Task: estimate the vdW-DF-cx result for Cs$_2$PbSnCl$_6$ (space group P4/mmm) (+2.25% shear, axes [110] and [001]) (remark: doubtful: the result may have an error that comes from the set-up or the analysis).
Answer: average electron effective mass 0.26 m_0

Task: estimate the r2SCAN+rVV10 result for ZrO2 (space group Pca21) (remark: doubtful).
Answer: average electron effective mass 1.84 m_0

Task: estimate the DFT (PBEsol) result for ordered Hf$_{0.4}$Zr$_{0.6}$O$_2$ (space group C2/m).
Answer: average electron effective mass 0.82 m_0

Q: What does DFT (PBEsol) give for Rb$_2$SeCl$_3$I$_3$ (space group R3m)?
A: The average electron effective mass is 0.41 m_0.

Q: What does PW91 give for lanthanum yttriate (space group P3m1)?
A: The average electron effective mass is 1.06 m_0.

Task: estimate the DFT (PBEsol) result for a sheet of BiSbSe3.
Answer: average electron effective mass 0.11 m_0

Q: What does r2SCAN meta-GGA give for KBiHf$_2$O$_6$ (space group Fm-3m) (remark: doubtful)?
A: The average electron effective mass is 0.28 m_0.

Q: What does DFT-LDA give for In3Se2S (space group Cm) (+1% biaxial strain in the (100) plane)?
A: The average electron effective mass is 0.07 m_0.

Task: estimate the DFT (PBE) result for SnHf$_3$O$_8$ (space group C2/m).
Answer: average electron effective mass 0.48 m_0

Task: estimate the PBE+D3 result for ordered In$_{0.25}$Ga$_{0.75}$Se (space group Cm) ([100] axis strained uniaxially by +0.75%).
Answer: average electron effective mass 0.10 m_0

Q: What does DFT (PBE) give for CaGaScN$_2$ (space group R3m) (remark: doubtful)?
A: The average electron effective mass is 0.91 m_0.

Q: What does DFT-LDA give for α-titanium nitride bromide (-0.75% (001) biaxial strain) (remark: doubtful)?
A: The average electron effective mass is 0.23 m_0.

Q: What does r2SCAN meta-GGA give for beta-quartz silicon dioxide?
A: The average electron effective mass is 0.52 m_0.
Experiment gives SiO2 (amorphous) an electron mass of 0.5 m_e (film, tunnelling effective mass, thermally grown thin oxide, Fowler-Nordheim tunnelling).

Task: estimate the DFT (PBEsol) result for BaAl2TiO6 (space group R32).
Answer: average electron effective mass 0.99 m_0

Task: estimate the GLLB-SC result for GeC3O8 (space group C2) (+3% biaxial strain in the (001) plane).
Answer: average electron effective mass 0.95 m_0

Task: estimate the PBE+D3(BJ) result for ordered Mg$_{0.75}$Zn$_{0.25}$O (space group Cmmm) ([010] axis strained uniaxially by -1.6%).
Answer: average electron effective mass 0.30 m_0